Simulation summary

HfTiO4 (Pc) / DFT (r2SCAN) / average of the 7 shortest interatomic distances from the Ti site 2.125 angstrom